Simulation summary

r²SCAN with HSE06 band edges gives a NiTi/Al2O3 gate stack (remark: a learned potential made the glass; doubtful) a p-type Schottky barrier of 4.51 eV.
r²SCAN+rVV10 with HSE06 band edges gives an Au(110) (Fm-3m)/Pb2ZrTiO6(100) (I4mm) [perovskite (110)] Schottky contact, lattice match 2 (remark: this method failed a lab check: a barrier's change between two metals on one substrate) a p-type Schottky barrier of 2.06 eV.
r²SCAN with HSE06 band edges predicts that a BiRu/HfO2 gate stack (remark: a learned potential made the glass; doubtful) has a p-type Schottky barrier of 3.47 eV.
r²SCAN with HSE06 band edges predicts that a Hf3Nb/Al2O3 gate stack (remark: a learned potential made the glass; doubtful) has a p-type Schottky barrier of 4.71 eV.
r²SCAN with hybrid band edges gives the Si0.7Y0.3O1.85/GaN interface (remark: a learned potential made the glass) a valence band offset (barrier for holes) of 1.41 eV.
r²SCAN with HSE06 band edges predicts that Tc3Ag on amorphous Al2O3 (remark: a learned potential made the glass; doubtful) has a p-type Schottky barrier of 4.31 eV.
r²SCAN with HSE06 band edges predicts that a Sc/SiO2 gate stack (remark: a learned potential made the glass; doubtful) has a p-type Schottky barrier of 5.93 eV.
r²SCAN with HSE06 band edges gives a Ru/HfO2 gate stack (remark: a learned potential made the glass; doubtful) a p-type Schottky barrier of 3.40 eV.